First-principles data

Crystal  Symmetry  System  Method  Remark  Result
rock-salt magnesium oxide  -  substitutional erbium on the magnesium site  HSE06  -  distance from the Er atom to its nearest neighbour, O (charge +1) 2.18 Å; displacement of the Er atom from the lattice site (charge +1) 0.00 Å
monoclinic HfO2  P21/c  Er on Hf's site  HSE06  -  distance from the Er atom to its nearest neighbour, O (charge +1) 2.16 Å; displacement of the Er atom from the lattice site (charge +1) 0.18 Å; distance from the Er atom to its nearest neighbour, O (charge -1) 2.16 Å; displacement of the Er atom from the lattice site (charge -1) 0.03 Å
wurtzite zinc oxide  P63mc  substitutional erbium on the zinc site  DD-RSH-CAM  -  distance from the Er atom to its nearest neighbour, O (charge +1) 2.11 Å; displacement of the Er atom from the lattice site (charge +1) 0.06 Å
HZO  Cmmm  substitutional erbium on the zirconium site  r2SCAN  -  distance from the Er atom to its nearest neighbour, O (charge 0) 2.16 Å; displacement of the Er atom from the lattice site (charge 0) 0.11 Å
indium gallium zinc oxide  R3m  substitutional erbium on the zinc site  DD-RSH-CAM  -  distance from the Er atom to its nearest neighbour, O (charge +1) 2.12 Å; displacement of the Er atom from the lattice site (charge +1) 0.01 Å
monoclinic gallium oxide  -  substitutional erbium on the gallium site, on the 4i site with 6 O neighbours at a mean 2.00 Å  DD-RSH-CAM  this charge state isn't settled  distance from the Er atom to its nearest neighbour, O (charge +2) 2.09 Å; displacement of the Er atom from the lattice site (charge +2) 0.41 Å; distance from the Er atom to its nearest neighbour, O (charge +1) 2.15 Å; displacement of the Er atom from the lattice site (charge +1) 0.17 Å; distance from the Er atom to its nearest neighbour, O (charge 0) 2.14 Å; displacement of the Er atom from the lattice site (charge 0) 0.12 Å
zirconium silicate  I41/amd  substitutional erbium on the zirconium site  r2SCAN  -  distance from the Er atom to its nearest neighbour, O (charge 0) 2.14 Å; displacement of the Er atom from the lattice site (charge 0) 0.10 Å
cubic Y2O3  Ia-3  Er on Y's site, on the 24d site with 6 O neighbours at a mean 2.28 Å  HSE06  this charge state isn't settled  distance from the Er atom to its nearest neighbour, O (charge +2) 2.21 Å; displacement of the Er atom from the lattice site (charge +2) 0.22 Å; distance from the Er atom to its nearest neighbour, O (charge 0) 2.26 Å; displacement of the Er atom from the lattice site (charge 0) 0.01 Å; distance from the Er atom to its nearest neighbour, O (charge -1) 2.25 Å; displacement of the Er atom from the lattice site (charge -1) 0.12 Å